Simulation summary

[Stillinger-Weber (force field)] Cd2HgS2Se [P3m1], 1.5 GPa: average volume per atom = 25.2 Å³ per atom
[optB88-vdW] monoclinic Nb6C5 [C2/m], +1.2% biaxial strain in the (001) plane: N(E) within ~0.4 eV of EF = 0.349 states/eV per atom
[GGA-PBEsol] Ti2CN [R-3m], -0.8% uniaxial strain along [0001]: strain averaged over the two transverse directions = 0.190 %
[r2SCAN meta-GGA] MgSnGe2N4 [Cm]: calculated Eg (direct) = 1.761 eV